Compound, Space group, System, Method, Largest spin moment on one atom [μB], Energy relative to the unstrained cell [meV/atom], "Mean in-plane stress, positive in tension [GPa]"
Li2NiBr5, Cm, +1.6% biaxial strain in the (010) plane, DFT-PBEsol, 0.308, 0.781, 0.351